Simulation summary

CuFeS2 in I-42d, #122 by DFT-r2SCAN -> avg. Bader vol. (Cu) 13.2 Å³, avg. Bader vol. (Fe) 11.9 Å³, avg. Bader vol. (S) 23.5 Å³
CoRhCuGe in F-43m, #216 by DFT-r2SCAN -> avg. Bader vol. (Co) 11.0 Å³, avg. Bader vol. (Rh) 15.6 Å³, avg. Bader vol. (Cu) 10.4 Å³, avg. Bader vol. (Ge) 12.8 Å³
BaSn2Sb2 in R-3m, #166 by r2SCAN+rVV10 -> avg. Bader vol. (Ba) 29.7 Å³, avg. Bader vol. (Sn) 39.4 Å³, avg. Bader vol. (Sb) 42.4 Å³
CaRu(BO3)2 in R-3, #148 by DFT-r2SCAN -> avg. Bader vol. (Ca) 11.8 Å³, avg. Bader vol. (Ru) 10.6 Å³, avg. Bader vol. (B) 1.6 Å³, avg. Bader vol. (O) 13.4 Å³
BaAg2RuF8 in P2/m by DFT-r2SCAN -> avg. Bader vol. (Ag) 20.4 Å³, avg. Bader vol. (Ba) 24.5 Å³, avg. Bader vol. (Ru) 10.7 Å³, avg. Bader vol. (F) 13.9 Å³
MoCr2Ga in P4_2/mmc, #131 by DFT-r2SCAN -> avg. Bader vol. (Mo) 16.2 Å³, avg. Bader vol. (Cr) 12.4 Å³, avg. Bader vol. (Ga) 15.0 Å³
Pd5Bi in Cmme, #67 by DFT-r2SCAN -> avg. Bader vol. (Pd) 16.0 Å³, avg. Bader vol. (Bi) 18.3 Å³
Sr3In2Al2 in C2/m by DFT-r2SCAN -> avg. Bader vol. (Sr) 22.9 Å³, avg. Bader vol. (In) 48.0 Å³, avg. Bader vol. (Al) 31.1 Å³
C20H18O8 in P-1, #2 by r2SCAN+rVV10 -> avg. Bader vol. (C) 9.0 Å³, avg. Bader vol. (H) 5.4 Å³, avg. Bader vol. (O) 15.4 Å³
NaMoSbO5 in P2_1/c, #14 by DFT-r2SCAN -> avg. Bader vol. (Na) 8.8 Å³, avg. Bader vol. (Mo) 11.1 Å³, avg. Bader vol. (Sb) 21.5 Å³, avg. Bader vol. (O) 17.4 Å³
Ti2NbSi6 in C222, #21 by DFT-r2SCAN -> avg. Bader vol. (Ti) 9.7 Å³, avg. Bader vol. (Nb) 13.8 Å³, avg. Bader vol. (Si) 15.7 Å³
KNa2In3I6 in C2/m by r2SCAN+rVV10 -> avg. Bader vol. (K) 22.0 Å³, avg. Bader vol. (Na) 10.6 Å³, avg. Bader vol. (In) 32.9 Å³, avg. Bader vol. (I) 54.1 Å³
H in P6_3/mmc, #194 by r2SCAN+rVV10 -> avg. Bader vol. (H) 10.7 Å³
CaAu2 in Imma by DFT-r2SCAN -> avg. Bader vol. (Ca) 13.9 Å³, avg. Bader vol. (Au) 26.6 Å³
Na2TiO2F in C2/m by r2SCAN+U -> avg. Bader vol. (Na) 7.6 Å³, avg. Bader vol. (Ti) 8.5 Å³, avg. Bader vol. (O) 14.2 Å³, avg. Bader vol. (F) 15.6 Å³
Th3Pt in Cmcm, #63 by DFT-r2SCAN -> avg. Bader vol. (Th) 29.3 Å³, avg. Bader vol. (Pt) 27.7 Å³
CoNiSb6 in C2/m by DFT-r2SCAN -> avg. Bader vol. (Co) 13.7 Å³, avg. Bader vol. (Ni) 14.1 Å³, avg. Bader vol. (Sb) 26.8 Å³
Y6RhBi2 in P-62m, #189 by r2SCAN+rVV10 -> avg. Bader vol. (Y) 20.3 Å³, avg. Bader vol. (Rh) 41.1 Å³, avg. Bader vol. (Bi) 44.2 Å³
CoC2O4·2H2O in C2/c by r2SCAN+U+rVV10 -> avg. Bader vol. (Co) 9.5 Å³, avg. Bader vol. (H) 1.7 Å³, avg. Bader vol. (C) 5.0 Å³, avg. Bader vol. (O) 15.0 Å³
ordered Ga0.5Al0.5Se in I4/mcm, #140 by DFT-r2SCAN -> avg. Bader vol. (Ga) 21.7 Å³, avg. Bader vol. (Al) 6.1 Å³, avg. Bader vol. (Se) 33.8 Å³
Ca3CoRhO6 in P-1, #2 by r2SCAN+U -> avg. Bader vol. (Ca) 11.4 Å³, avg. Bader vol. (Co) 10.3 Å³, avg. Bader vol. (Rh) 10.1 Å³, avg. Bader vol. (O) 12.7 Å³
Ag7Zn2Al2 in Imm2, #44 by DFT-r2SCAN -> avg. Bader vol. (Ag) 19.1 Å³, avg. Bader vol. (Zn) 13.6 Å³, avg. Bader vol. (Al) 10.3 Å³
La4PNSe2 in P2/m, #10 by r2SCAN+rVV10 -> avg. Bader vol. (La) 22.4 Å³, avg. Bader vol. (P) 29.8 Å³, avg. Bader vol. (N) 19.4 Å³, avg. Bader vol. (Se) 32.4 Å³
Y11Mg9Zn4 in Cmmm, #65 by DFT-r2SCAN -> avg. Bader vol. (Y) 21.8 Å³, avg. Bader vol. (Mg) 25.7 Å³, avg. Bader vol. (Zn) 37.3 Å³